Calculated properties

Task: estimate the r²SCAN molecular dynamics result for one impact of a neutral 25 eV Ar atom on α-quartz SiO2(0001) with 9.7 geminal silanols per nm² after substituting F for 6.3 OH per nm² (incident along the normal, aimed at a point 0.1 Å from the highest Si atom, on a line that passes 1.10 Å from F 0.1 Å above the top and 1.50 Å from O 0.4 Å below the top, slab at 0 K, depths below the host's highest atom, negative above it) (remark: the total energy wasn't well conserved; one trajectory, not a mean).
Answer: gain in potential energy (at 511.8 fs) 4.70 eV

Task: estimate the r2SCAN result for ordered Al-for-Ga substitution (1 per 8 Ga sites) in AsGa [F-43m, cubic] (cell formula Ga7AlAs8, SG F-43m, charge 0, shear plane (111), shear direction [11-2], other σij = 0).
Answer: true shear stress (at 42% shear strain) 6.40 GPa and true shear stress (at 45.5% shear strain) 6.24 GPa

Task: estimate the HSE06 result for substitutional Hf on the In site (Hf_In) in Al3InP4 [P-43m, cubic] (ordered alloy, chemical potentials referenced to the elemental phases) (remark: a hybrid suits this metal reservoir poorly; not checked against measurements).
Answer: formation energy with Fermi level in mid gap -0.13 eV, most stable charge with Fermi level in mid gap 1 e, formation energy with Fermi level at valence band top (charge +1) -1.33 eV and formation energy with Fermi level at valence band top (charge 0) 0.66 eV

Task: estimate the r²SCAN+rVV10 result for the reaction P-O + CH3OH → P-OCH3 + H-O of one molecule with one P-O bond in phosphosilicate glass with one P to eight Si (modelled as Si32P4O74) (at one 1.59 Å bond picked for a low product, with the attacked P bonded to 4 O, and the leaving O to 2 P at an angle of 132° to the bond) (remark: not checked against measurements; the glass is a bond-switching model).
Answer: energy of the molecule beside the bond before it reacts (relative to the free gas and the empty glass) -0.18 eV

Task: estimate the r2SCAN result for an ordered alloy with V on 1 of 8 Ti sites in TiN [Fm-3m] (neutral Ti7VN8 cell of symmetry Fm-3m, in tension along [100], other stresses relaxed).
Answer: magnetic moment (per 16-atom cell, at 12.5% tensile strain) 1.32 μB, magnetic moment (per 16-atom cell, at 15% tensile strain) 1.41 μB, magnetic moment (per 16-atom cell, at 17.5% tensile strain) 1.53 μB and magnetic moment (per 16-atom cell, at 20% tensile strain) 1.65 μB

Q: What does r2SCAN give for tetragonal (P42/nmc) Hf0.5Zr0.5O2 with Se on 6.25% of the anion sites (stress-free, one quasi-random Hf16Zr16O60Se4 cell) (remark: the same calculation in r2SCAN+rVV10 missed its lab check; the tetragonal cell is distorted, and is tetragonal only on average)?
A: The energy relative to the polar Pca21 phase is 27.5 meV per formula unit.

Q: What does binary-encounter-Bethe (BEB) theory on G0W0 levels//ωB97X-D3(BJ) give for gaseous BOCl (name: chlorooxoboron) (remark: not checked against measurements)?
A: The electron-impact ionization rate coefficient (Maxwellian electrons, kT = 2 eV) is 4.3e-17 m³/s, the electron-impact ionization rate coefficient (Maxwellian electrons, kT = 3 eV) is 5.7e-16 m³/s, the electron-impact ionization rate coefficient (Maxwellian electrons, kT = 5 eV) is 5.2e-15 m³/s and the electron-impact ionization rate coefficient (Maxwellian electrons, kT = 10 eV) is 3.4e-14 m³/s.

Q: What does RPBE//rev-vdW-DF2 give for the dissociation of adsorbed (CH3)3CNH2 into CH3C(CH2)(CH3)NH2* and H* on Ru(0001) bearing 2.9 trimethylenemethane per nm² (1.02 nm² cell, tmm: trimethylenemethane)?
A: The energy of the transition state relative to the gas-phase reactant is 2.93 eV.

Task: estimate the harmonic transition-state theory on RPBE//rev-vdW-DF2 result for the reaction TaF* → Ta* + F* on Si-terminated TaSi2(10-12) precovered with 3.9 Cl per nm² (1.53 nm² cell).
Answer: log10 of the forward rate constant in s⁻¹ (200 °C) -1.2, log10 of the forward rate constant in s⁻¹ (300 °C) 1.2 and log10 of the forward rate constant in s⁻¹ (400 °C) 2.8

Task: estimate the r²SCAN+rVV10 result for a top Ga atom (originally bonded to 3 N and 3 F) carrying 1 Br (the surface has 1 F fewer) on GaN(0001) with three F for every four top Ga atoms (lateral cell area of 1.40 nm²) (remark: the polar slab has an unscreened field).
Answer: Bader charge of the Ga atom 1.82 e, outward displacement of the Ga atom -0.06 Å, length of the Ga atom's shortest bond to the surface 1.93 Å and number of the Ga atom's remaining bonds to the surface 5

Q: What does PBEsol ΔSCF on r²SCAN geometries give for a Ti atom (bonded to 1 H at 1.76 Å and 6 N at 2.12 to 2.20 Å; bonded to the added H; 4.2 Å into the electrode from the electrode's outer plane against the amorphous HfO2) at interstitial H (3.2 Å into the electrode from the electrode's outer plane against the amorphous HfO2) in a stack of TiN(001)/a-HfO2/a-SiO2/TiN(001) with 1.7 nm⁻² of excess O (remark: atoms' shifts narrowly missed their lab check; one small model of the interface; the stack has a lower, rebuilt form)?
A: The core-level Ti 2p3/2 binding energy (from the Fermi level, calibrated to one measured line) is 455.45 eV, the core-level Ti 2p binding-energy shift (relative to the mean line inside the electrode without the defect) is -0.12 eV, the initial-state part of the Ti 2p shift (relative to the mean line inside the electrode without the defect) is -0.07 eV and the final-state (screening) part of the Ti 2p shift (relative to the mean line inside the electrode without the defect) is -0.05 eV.

Task: estimate the rev-vdW-DF2 result for cyclo[C(CHO)CHCHCHCH](ads) + O(ads) → cyclo[C(CO)CHCHCHCH](ads) + OH(ads) on Pt(111).
Answer: C-H distance in the transition state (breaking bond) 1.38 Å, H-O distance in the transition state (forming bond) 1.25 Å, magnitude of the transition state's imaginary frequency (rigid slab) 1441 cm-1, net Bader charge on the adsorbate in the transition state -0.72 e and zero-point correction to the forward barrier -0.15 eV

Q: What does HSE06 on r²SCAN geometries give for AlAs (F-43m) with O on 6.25% of the As sites (1.4×10²¹ cm⁻³) (periodic array of neutral dopants, at the undoped r2SCAN lattice, site symmetry 3m, no spin-orbit coupling) (remark: not checked against measurements)?
A: The computed band gap of the undoped host is 2.085 eV.

Task: estimate the r²SCAN on r²SCAN+rVV10 geometries result for a C atom (bonded to 3 H and In; C-In 2.14 Å) of intact adsorbed InMe3 on AlN(0001) with 3/4 ML of F (1 ML = one per top-layer Al atom) (surface coverage 1.00 nm⁻²) (remark: the slab has an unscreened polarization field; partly dissociated, with a bond stretched by over 18%; at best metastable, as a reacted form is lower; a bond of the surface opens).
Answer: Bader charge of C (ground state) -0.61 e, Bader charge of C (with the core hole, counting its charge) -1.37 e and adsorbate's gain of Bader electrons with the core hole (which overstates the charge transfer) 0.16

Task: estimate the PBEsol result for monoclinic (P21/c) ZrO2 with Mg on 3.12% of the cation sites, compensating vacancies on 1.56% of the O sites and uncompensated vacancies on 3.12% of the O sites (stress-free, one quasi-random Zr31MgO61 cell) (remark: not checked against measurements).
Answer: computed band gap (counting any defect levels) 0.70 eV

Q: What does PBEsol give for the Al_n cluster (n = 2) adsorbed on a 1T-phase HfS2 monolayer (unreacted with the surface) (remark: the same calculation in r2SCAN+rVV10 missed its lab check)?
A: The energy of the heaped or upright form less the flat-lying form is 0.81 eV.

Task: estimate the DD-PBE0 on HSE06 geometries result for a F–Sc defect pair (F_C–Sc_Si) in 4H-CSi (4H polytype, charge -1, spin 1/2, on the hexagonal site of Si and the quasi-cubic site of C, about Cs symmetry, nucleus: C with 4 Si at 1.84 to 1.90 Å, 3.55 Å from the atom with the most spin, mean of 2 alike).
Answer: isotropic ¹³C hyperfine coupling a 10.3 MHz, axial ¹³C hyperfine coupling b (A∥ = a + 2b) 2.37 MHz and net spin on the atom (in its Voronoi cell) 0.024 electrons

Q: What does LAK on r²SCAN geometries give for an In atom (bonded to 5 O; 2.69 Å from the defect) at interstitial H (charge +1; as a hydroxyl; nearest metals Zn at 2.3 Å, Zn at 2.3 Å, In at 2.5 Å, In at 2.6 Å and In at 2.7 Å) in amorphous In-Zn-O with In:Zn = 5:1 (remark: such values missed their lab check, which had only other elements; a learned potential made the glass)?
A: The quadrupole coupling C_Q of ¹¹⁵In is -159 MHz.

Q: What does HSE06 ΔSCF on r²SCAN+rVV10 geometries give for a surface N atom (bonded to 2 H and 2 Hf, and to Hf of the adsorbate; level with the adsorbate-free surface's top heavy atom) beside intact adsorbed Hf(NMe2)4 on aminated monoclinic HfO2(001) with 3.8 × 10¹⁴ cm⁻² bridging NH2 and 3.8 × 10¹⁴ cm⁻² bridging OH (surface coverage 0.95 nm⁻²) (remark: its lab check passed, but had no case like this; the surface is metastable, as it has a lower form; at best metastable, as a reacted form is lower)?
A: The core-level N 1s binding energy (from the vacuum level of the adsorbate-free surface, calibrated to one measured line) is 402.38 eV.

Task: estimate the LDA result for Ruddlesden-Popper-type Sr5Ti4O13 with 2 La and 2 Sc substituting for Sr and Ti, respectively, per 2 formula units (lowest-energy arrangement found, stress-free, space group P-1, axes of the ideal Ruddlesden-Popper cell with a ≤ b) (remark: the same calculation in PBEsol on the r2SCAN+rVV10 structure missed its lab check).
Answer: optical permittivity along a 5.48, optical permittivity along b 5.49 and optical permittivity along c 5.36

Task: estimate the ωB97M-V/SMD//B3LYP-D4 result for the hydrolysis of the Ge-Ge bond in Ge(OH)2F-GeH3 (a cluster model of germanium) in aqueous solution (alternative direct route with no adduct rather than the lowest route found, in neat water with 3 additional explicit waters) (remark: this method missed its lab check; a structure keeps a stray imaginary mode; ωB97M-V's barriers for Ge and SiGe are far above those from measured etch rates).
Answer: Gibbs energy barrier at 25 °C (largest rise from the reactants or any minimum reached first) 169.3 kJ/mol

Task: estimate the r²SCAN molecular dynamics result for the recoil ejection of WO from the surface of initially clean W(110) with 4.7 O atoms added per nm² (outward-normal kick to the whole WO group incl. shared ligands, 10 W-W, 1 W-O and 2 O-W bonds to the surface, W 1.15 Å below the highest atom, 0.85 nm² cell, 0 K, single trajectory at 16.07 eV recoil, departing fragment = kicked atoms plus ligands still attached, minus any that broke away).
Answer: rise of the departing fragment (at 14.51 fs) 0.56 Å, rise of the departing fragment (at 29.15 fs) 1.06 Å, rise of the departing fragment (at 44.85 fs) 1.56 Å, rise of the departing fragment (at 62.08 fs) 2.05 Å, rise of the departing fragment (at 80.08 fs) 2.50 Å and rise of the departing fragment (at 104.08 fs) 3.02 Å

Task: estimate the G0W0@ωB97X-D3(BJ)//ωB97X-D3(BJ) result for gaseous LaEtCl2 (name: dichloro(ethyl)lanthanum) (remark: not checked against measurements).
Answer: binding energy of occupied level 13 (counted from the highest, with levels of like energy grouped) 26.5 eV and binding energy of occupied level 14 (counted from the highest, with levels of like energy grouped) 26.8 eV

Q: What does r²SCAN-D4/SMD//B3LYP-D4 give for In–O bond cleavage in the indium silicate cluster model In(OH)2(H2O)–OSi(OH)3 by aqueous H2O2 with the reagent's O–O bond left intact (extra explicit waters: 3, etchant: 1 M, path: new group binds to the metal first) (remark: this method missed its lab check; a structure keeps a stray imaginary mode; the metal has fewer neighbors than in many solids, so may react far more easily than its film; the metal may hold too few waters; ωB97M-V's barriers on metals are below measured ones; forms with a further bridge, which can be much lower, were left out)?
A: The Gibbs energy barrier at 25 °C (largest rise from the reactants or any minimum reached first) is 39.5 kJ/mol and the log10 of the Eyring rate per bond in s⁻¹ (25 °C, 1 mol/L of etchant) is 5.9.